Simulation summary

IrPtAg2Cu6 intermetallic [Pm] was studied in hybrid DFT (HSE06), where its mean atomic volume equals 13.8 Å³/atom.
YCuMnGe2 [I-4m2] (-0.75% uniaxial strain along [110]) was studied in DFT (PBEsol), where its mean atomic volume equals 16.6 Å³/atom.
Within hybrid DFT (HSE06), MgTiRhTl intermetallic [F-43m] is found to have a mean atomic volume of 16.8 Å³/atom.
Ta6CN5 [P-6m2] was studied in SOGGA, where its mean atomic volume equals 10.7 Å³/atom.